Computed values

According to PET-OMat-S (machine-learned potential), URuSn (P-62m) has a V/N of 21 Å³ per atom.

According to PET-OMat-S+D3(BJ) (machine-learned potential), BaSrAg2Sb2Se6 (Pm) has a speed of sound (shear waves, polycrystal) of 1.655 km s⁻¹ and a Debye temperature from elastic constants of 185.5 K.

At the DFT-PBEsol level, VMoC (Pca21) shows an electronic density of states near the Fermi level (within about 0.4 eV) of 0.557 states/eV per atom.

At the DFT-r2SCAN level, TiNbCo4Ag2 (P-4m2) (remark: doubtful) shows an electronic density of states near the Fermi level (within about 0.4 eV) of 0.661 states/eV per atom, a DOS spin polarization near E_F of -21.33 % and a largest local magnetic moment (spin contribution) of 1.298 Bohr magnetons.

According to r2SCAN-L, the Bi_Sb defect in Sc4C2SbP (P-6m2) (1 of 4 replaced) has an electronic density of states near the Fermi level (within about 0.4 eV) of 0.232 states/eV per atom.

According to LAK, the SnSiGe2(010) surface (Pmc21) (21.3-Å-thick slab passivated with hydrogen) has a valence band maximum below the vacuum level of 4.3 eV.

At the r2SCAN+D3(BJ) level, the Mg_Sc defect in ScNb2Al (P4/mmm) (1 of 8 replaced) shows a substitution energy E_sub of 0.7 eV.

At the HSE06+D3(BJ) level, Nb4TeSe3S4 (Pm) shows a calculated band gap of 0.0 eV.

At the HISS level, the Co5Si(110) surface (P4/mmm) (3.6 Å thin film) (remark: doubtful: it includes the strain energy of another functional's geometry) shows a γ_surf of 1.4 J/m2.

According to PET-OMAD-S (machine-learned potential), Nb3Ru (Cmcm) has an enthalpy of formation of -0.2 eV per atom.

According to DFT-HSE06, CdSe (Fm-3m) (remark: doubtful: the average over energy may be far from the value at the Fermi level itself, and can even change the other way) has an electronic density of states near the Fermi level (within about 0.4 eV) of 0.124 states/eV per atom.

According to DFT (LDA), TaNb2Rh3 (P4/mmm) has an electronic density of states near the Fermi level (within about 0.4 eV) of 0.813 states/eV per atom.